First-principles data

threefold-coordinated As with a dangling bond, bonded to one As, one Ga and one In, near the interface of Al2O3 on the As-terminated In0.5Ga0.5As(001) surface, 1.3 Å into the In0.5Ga0.5As from interface 1, the upper As-terminated (001) face of In0.5Ga0.5As against Al2O3, total charge 0, reaction: As-H + HF → As-F + H2 by HISS (remark: one path at one site in one model; an end point may not be fully relaxed; more than one step, with one saddle converged; not checked against measurements) → ΔETS relative to a lone neutral passivated DB and HF gas 1.65 eV
polar orthorhombic (Pca21) ZrO2 with Sb on 12.5% of the cation sites and compensating vacancies on 3.12% of the O sites, stress-free, one quasi-random Zr28Sb4O62 cell by DFT (LDA) (remark: not checked against measurements) → average high-frequency dielectric constant ε∞ 5.75
bare Mo(110) versus amorphous Si3N4 with 4.3 NH2 and 4.3 NH per nm², initial uptake of (diisopropylamino)silane after the inhibitor (dimethylamino)trimethylsilane (100 Pa; a layer with a one-molecule gap in each cell wherever it stays), precursor at 10 Pa by transition-state theory on rev-vdW-DF2//r2SCAN+rVV10 (no better than guessing on published processes) (remark: this method missed its lab check on sticking probabilities; first steps on ideal surfaces, not a film's selectivity; one patch of a glass that a learned potential made; the slab has a lower form; this approach missed its lab check on selectivity; uptake on Mo(110) may be too high; uptake on Si3N4 may be too low) → log10 of the uptake rate ratio of Mo(110) to Si3N4 at 150 °C 13.3, log10 of the uptake rate ratio of Mo(110) to Si3N4 at 250 °C 12.0, log10 of the uptake rate ratio of Mo(110) to Si3N4 at 350 °C 11.1
the aqueous oxidation of the Si-Si bond of SiH2-SiH2 in the ring SiH2(SiH2)3 (a cluster model of amorphous silicon) by HO2⁻, 3 further explicit waters, etchant at 1 mol/L, an alternative to the lowest path found, multistep oxidation by LC-ωPBE-D3(BJ)/SMD//B3LYP-D4 (remark: this method missed its lab check) → activation free energy at 25 °C (largest rise from the reactants or any earlier minimum) 55.1 kJ mol⁻¹
reaction Rh(acac)3(g) + 3/2 CH3CH2OH(g) → Rh(s) + 3 Hacac(g) + 3/2 CH3CHO(g), Hacac: acetylacetone (enol), acac: acetylacetonate by optB88-vdW//rev-vdW-DF2 (remark: this method missed its lab check, putting depositions too far uphill) → ZPE-uncorrected reaction energy (electronic energies only) 0.80 eV, ΔG at 200 °C with each gas at 1 bar -1.28 eV, ΔG at 300 °C with each gas at 1 bar -1.65 eV, ΔG at 400 °C with each gas at 1 bar -2.02 eV
amorphous Y2Si2O7, reaction Y-O + H2O → Y-OH + H-O of one molecule with one Y-O bond, at one 2.37 Å bond picked as typical, with the attacked Y bonded to 7 O, and the leaving O to 1 Si and 2 Y at angles of 87° and 129° to the bond by r2SCAN+rVV10 (remark: a learned potential made the glass; other bonds change too; the attacked bond doesn't fully break) → ZPE correction to the reaction energy (from the gas-phase molecule and pristine glass) 0.14 eV
AlN(0001) with 0.75 ML NH2 and 0.25 ML NH3 together capping every top Al atom, surface N atom (bonded to 3 H and Al; accepting an H bond from N, donating an H bond to F, donating 2 H bonds to N; level with the adsorbate-free surface's top heavy atom) beside reacted HF (split into F (on Al) and H (on N)), coverage 1.00 per nm² by r2SCAN ΔSCF on r2SCAN+rVV10 geometries (remark: its lab check passed, but had no case like this; the slab has an unscreened polarization field; other products may be lower) → final-state contribution to the N 1s core-level shift relative to the substrate peak 1.30 eV
amorphous In-Ga-Zn-O (In:Ga:Zn = 2:1:3), O atom (bonded to 2 In and 2 Zn at 2.04 to 2.15 Å), defect-free, quenched sample 2 by LAK on r2SCAN geometries (remark: such values missed their lab check; a learned potential made the glass) → electric quadrupole coupling constant C_Q of the O-17 nucleus -2.53 MHz
Al(110) surface carrying 26.7 adsorbed fluorine atoms per nm², with no termination before adsorption, reaction 1/2 F2(g) → F(surface), 0.90 nm² cell by RPBE//r2SCAN+rVV10 (remark: r2SCAN+rVV10 missed its lab check; a rebuilt layer, which a real surface needn't reach) → mean differential reaction energy over the range from zero to this coverage -4.32 eV, mean energy of reaction for raising the coverage from 17.8 per nm² to this value -4.50 eV
acid dissociation [Sb(C2H4NO2)(OH)2(H2O)] ⇌ [Sb(C2H4NO2)(OH)3]⁻ + H⁺ in water, ligand, in any protonation state: glycinate by r2SCAN-D4/SMD//B3LYP-D4 with no outer waters and a literature proton hydration energy (remark: the same calculation in ωB97M-V/SMD missed its lab check; the method's mean absolute error on like measurements is 4.0 log units) → pK_a at 25 °C 8.9
t-zirconia, gold dopant on a zirconium site by DFT-HSE06 (remark: this charge state isn't settled) → dNN(Au–O) at q = -3 2.37 angstrom, off-center displacement of Au (charge state -3) 0.00 angstrom
dissociative electron attachment to gas-phase TiHF yielding TiF⁻ + H by CCSD(T)//ωB97X-D3(BJ) (remark: not checked against measurements) → thermochemical reaction threshold ΔE(0 K) 1.81 eV
the aqueous cleavage of the Si-O bond of SiH(OH)2-OSiH3 (a cluster model of hydrogen silsesquioxane) by F⁻, 3 further explicit waters, etchant at 1 mol/L, associative path by r2SCAN-D4/SMD//B3LYP-D4 (remark: this method missed its lab check) → ΔGRC relative to isolated reactants (T = 25 °C) 6.1 kJ mol⁻¹, Gibbs energy of activation Δ‡G for TS1 measured from the isolated reactants (formation of the Si-F bond, 25 °C) 28.1 kJ mol⁻¹, free energy of the adduct intermediate relative to the isolated reactants at 25 °C 19.3 kJ mol⁻¹, G(TS2) − G(separated reactants) for the Si–O bond-breaking step at 25 °C 42.1 kJ mol⁻¹, Gibbs energy ΔG of the post-reactive complex relative to the reactants at infinite separation (25 °C) 21.0 kJ mol⁻¹
sublimation 1/2 Al2(C8H15N2)2(Me)4(s) → AlC10H21N2(g) (C8H15N2 has SMILES CC(C)(C)N=C1CCC[N-]1), molecular crystal, space group P21/c, 4 formula units per primitive cell by r2SCAN-D4//rev-vdW-DF2 (remark: the same calculation in rev-vdW-DF2 missed its lab check on differences between like compounds) → static energy of sublimation ΔE_sub, phonons and molecular vibrations excluded 112.0 kJ mol⁻¹, sublimation enthalpy at 298 K from the static energy with a −2RT correction 107.0 kJ mol⁻¹
Ca/Si co-substituted AlN in the layered hexagonal phase, kept flat, with cation-site fractions of 8.33% and 8.33%, respectively, clamped to the wurtzite phase's (0001) plane at -2% biaxial strain, one quasi-random Al40Ca4Si4N48 cell by r2SCAN+rVV10 → effective coordination number of Al 3.2, mean bond length around Al 1.783 angstrom, effective coordination number of Ca 4.1, mean bond length around Ca 2.099 angstrom, effective coordination number of Si 3.3, mean bond length around Si 1.698 angstrom
B1 lutetium monosulfide, r2SCAN structure by r2SCAN with spin–orbit coupling → product of bulk resistivity and electron mean free path, ρ₀λ, for constant mean free path 9.50 ×10⁻¹⁶ Ω m²